DFT results

gaseous HfF3(AsH3) (name: (arsine)trifluorohafnium) was studied in ωB97M-V//ωB97X-D3(BJ) (remark: not checked against measurements), where its adiabatic ionization energy equals 6.07 eV.
Within ωB97M-V//ωB97X-D3(BJ), gaseous CH3OO (name: methylperoxyl radical) (remark: the ion is at best metastable) is found to have an adiabatic ionization energy of 10.13 eV.
gaseous Mo(SiH3)F4 (name: tetrafluoro(silyl)molybdenum) was studied in ωB97M-V//ωB97X-D3(BJ) (remark: not checked against measurements), where its adiabatic ionization energy (the cation is rearranged) equals 7.36 eV.
gaseous RhI (name: rhodium monoiodide) was studied in B2GP-PLYP-D3(BJ)//ωB97X-D3(BJ) (remark: not checked against measurements; includes a large, rough spin-orbit shift; a ground state's spin is unsure), where its adiabatic ionization energy equals 8.29 eV.